First-principles data

DFT-HSE06 predicts that Cu8S15SeSn4Zn4 in Cm, #8 has an a-axis length of 12.71 Å, a b of 15.35 Å and a c lattice constant of 9.235 Å.